compound, case, method, remark, result
an O vacancy near the interface of SiO2 on Si0.5Ge0.5(001) strained to Si, "1.8 Å into the amorphous SiO2 from interface 1, at a site bonded to 2 Si, Fermi level at the VBM of Si0.5Ge0.5, against O2 molecules", HISS, one site in one model; not checked against measurements, "ΔE_f, charge state 0 5.61 eV"
H interstitial near the GeO2–Ge(111) interface, "2.2 Å into the amorphous GeO2 from interface 1, bonded to 1 O at charge +1, bonded to 1 O at charge -1, Fermi level at the VBM of Ge, against H2 molecules", hybrid DFT (HSE06), "one site in one model; includes a wider rearrangement of the stack; the H stays a proton, with its electrons on the stack's own atoms; not checked against measurements", "ΔE_f, charge state -1 1.01 eV"
BH2 adsorbed on Ir(211) precovered with 1.6 hfac per nm², "1.82 nm² cell, hfac: hexafluoroacetylacetonate", r2SCAN+rVV10//rev-vdW-DF2, the same calculation in rev-vdW-DF2 missed its lab check on clean surfaces; an adsorbed state may be short-lived, E_form using BH3 gas and H2 gas as references -2.45 eV
cyclo[CH(SiI)CHCHCHCH] adsorbed on Ni/Si-terminated NiSi(010) (axes b < a < c), -, RPBE//rev-vdW-DF2, the same calculation in rev-vdW-DF2 missed its lab check, "formation energy (gas-phase reference states: HI, SiH4, CH4, H2) 4.84 eV"
CH3CCH2N(CH3)CH3(ads) on NiAl(100) with Al termination, -, optB88-vdW//rev-vdW-DF2, the same calculation in rev-vdW-DF2 missed its lab check, "ΔE_f (vs. CH4(g), NH3(g), H2(g)) 2.70 eV"
BH2(ads) on I-precovered Mo(110) with an I areal density of 6.2 × 10^14 cm⁻², 1.12 nm² cell, r2SCAN+rVV10//rev-vdW-DF2, the same calculation in rev-vdW-DF2 missed its lab check on clean surfaces, E_form using BH3 gas and H2 gas as references -1.85 eV; coverage-induced change in adsorption energy from the clean surface (positive if weaker) 0.81 eV
Hf(CH3O) adsorbed on the Hf/N termination of HfN(100), -, RPBE//rev-vdW-DF2, the same calculation in rev-vdW-DF2 missed its lab check, "reaction energy to form it from solid hafnium and gaseous CH4, H2O and H2 1.57 eV"
interstitial O in amorphous InGaZnO4 (cooling rate of 270 × 10¹² K/s), "at a site where it rests at charge 0 as a peroxide ion, with O bonded to In at 2.15 Å, In at 2.21 Å, Zn at 2.36 Å, and O bonded to Zn at 1.99 Å, Zn at 2.12 Å, Fermi level at the conduction band minimum, against ½O2", DD-PBE0, "a learned potential made the glass; not checked against measurements, and a related check on crystals missed; a single hole may be bound too weakly; one site in one model; a lower form of another sort isn't counted", ΔE_f (charge -1) -0.05 eV
Rh(CH2CHCH2)2(ads) on N-precovered Rh(111) with an N areal density of 3.8 × 10^14 cm⁻², 1.57 nm² cell, r2SCAN+rVV10//rev-vdW-DF2, the same calculation in rev-vdW-DF2 missed its lab check on clean surfaces; the slab's lower magnetic state isn't used, "formation energy relative to Rh(s), CH4(g) and H2(g) 5.50 eV"
adsorbed atomic H on Si-terminated TaSi2(10-12) precovered with CH3O at 7.9 × 10¹⁴ cm⁻², 1.53 nm² cell, rev-vdW-DF2, this method missed its lab check on clean surfaces; the surface itself rearranges; the layer rearranges into a lower form than its reference; the layer has a lower arrangement that the search missed; the search may have missed a lower arrangement of the layer; may include a further rebuilding of the surface, E_form (ref. H2(g)) -0.35 eV; coverage-induced change in adsorption energy from the clean surface (positive if weaker) 0.01 eV
interstitial O near the interfaces of HfO2 over SiO2 on Si(110), "0.4 Å into the Si from interface 1, the upper (110) face of Si against SiO2, bonded to 2 Si at charge 0, bonded to 2 Si at charge -2, Fermi level at the VBM of Si, against O2 molecules", hybrid DFT (HSE06), one site in one model; not checked against measurements, "ΔE_f, charge state 0 -3.66 eV"
Ni(cyclo[CCHCHCHCH])(NO)* on Al-terminated Ni2Al3(10-11), -, optB88-vdW//rev-vdW-DF2, "the same calculation in rev-vdW-DF2 missed its lab check; some starts fell apart, so it may be short-lived", "energy of formation from Ni(s), CH4(g), NH3(g), H2O(g) and H2(g) 6.01 eV"
Pt(CH3)3Cp adsorbed on Si-terminated PtSi(011) (axes b < a < c) precovered with 17.7 Pt per nm², 1.58 nm² cell, rev-vdW-DF2, this method missed its lab check on clean surfaces, formation energy (against Pt(CH3)3Cp(g)) -1.89 eV
TaH(NH3)Cp2 adsorbed on N-terminated ε-TaN(10-11), -, r2SCAN+rVV10//rev-vdW-DF2, "the same calculation in rev-vdW-DF2 missed its lab check; an adsorbate's ring lies on the surface, and has nearly left its metal", "reaction energy to form it from solid tantalum and gaseous CH4, NH3 and H2 8.07 eV"
atomic H adsorbed on Si-terminated NbSi2(10-12) precovered with 13.7 O per nm², 1.53 nm² cell, rev-vdW-DF2, this method missed its lab check on clean surfaces; the surface itself rearranges; the layer rearranges into a lower form than its reference; may include a further rebuilding of the surface, E_form (ref. H2(g)) -0.36 eV; coverage-induced change in adsorption energy from the clean surface (positive if weaker) 0.09 eV
H interstitial near the SiO2–Si(111) interface, "2.0 Å into the amorphous SiO2 from interface 1, bonded to 1 O at charge +1, bonded to 1 Si at charge -1, Fermi level at the VBM of Si, against H2 molecules", HISS, one site in one model; not checked against measurements, "ΔE_f, charge state +1 0.42 eV"
adsorbed SiHI2 on the Si-terminated tetragonal-phase MoSi2(112) slab with a preadsorbed C6H6 coverage of 1.8 nm⁻², 1.65 nm² cell, optB88-vdW//rev-vdW-DF2, the same calculation in rev-vdW-DF2 missed its lab check on clean surfaces, "ΔE_f (vs. HI(g), SiH4(g), H2(g)) -2.74 eV"
Al(CH3CH(CH2)CH3)(acac) adsorbed on Al/Cu-terminated θ-CuAl2(101), acac: acetylacetonate, rev-vdW-DF2, this method missed its lab check, "reaction energy to form it from solid aluminum and gaseous CH4, H2O and H2 4.58 eV"
CH3O adsorbed on Ru(0001) precovered with 2.9 PF3 per nm², 1.02 nm² cell, RPBE//rev-vdW-DF2, the same calculation in rev-vdW-DF2 missed its lab check on clean surfaces, "ΔE_f (vs. CH4(g), H2O(g), H2(g)) 1.22 eV; coverage-induced change in adsorption energy from the clean surface (positive if weaker) 0.04 eV"
interstitial H near the interface of HfO2 on In-terminated InP(001), "0.5 Å into the amorphous HfO2 from interface 2, the lower cation-terminated (001) face of InP against HfO2, bonded to 1 H at charge +1, bonded to 1 Hf + 1 In at charge -1, Fermi level at the VBM of InP, against H2 molecules", DFT (r2SCAN), one site in one model; the defect moves or rebonds away from this site; a charge may be bound only by the small cell; not checked against measurements, "ΔE_f, charge state 0 0.16 eV"
O interstitial in amorphous In-Ga-Zn-O (In:Ga:Zn = 4:2:3), "at a site where it rests at charge 0 as a peroxide ion, with O bonded to Zn at 1.91 Å, In at 2.18 Å, and O bonded to In at 2.22 Å, In at 2.28 Å, In at 2.31 Å, Fermi level at the conduction band minimum, against ½O2", hybrid DFT (HSE06), "a learned potential made the glass; not checked against measurements, and a related check on crystals missed; a single hole may be bound too weakly; one site in one model; a lower form of another sort isn't counted", ΔE_f (charge -1) 0.29 eV
chlorine substituting for oxygen in amorphous gallium zinc oxide with Ga:Zn = 5:1, "at an O site originally bonded to Ga at 1.86 Å, Ga at 1.86 Å, Ga at 1.95 Å, Fermi level at the conduction band minimum, against ½Cl2 and ½O2", HSE06 (relaxed in HSE06), a learned potential made the glass; not checked against measurements; one site in one model; includes a lasting rearrangement of the glass, ΔE_f (charge +1) 2.16 eV
interstitial H near the interface of amorphous SiO2 on monolayer MoS2, "0.4 Å into the monolayer MoS2 from interface 2, bonded to 1 O at charge +1, bonded to 1 S at charge -1, Fermi level at the VBM of monolayer MoS2, against H2 molecules", HSE06+D3(BJ), one site in one model; not checked against measurements, "ΔE_f, charge state 0 1.45 eV; ΔE_f, charge state -1 3.26 eV"
"Cu_i near the SiO2/Si0.75Ge0.25(001) interface, Si0.75Ge0.25 strained to Si", "2.3 Å into the Si0.75Ge0.25 from interface 2, bonded to 1 Ge + 5 Si at charge +1, Fermi level at the VBM of Si0.75Ge0.25, against fcc Cu", HISS, one site in one model; a hybrid's energy for a metal is a doubtful reference; not checked against measurements, "ΔE_f, charge state +1 0.80 eV"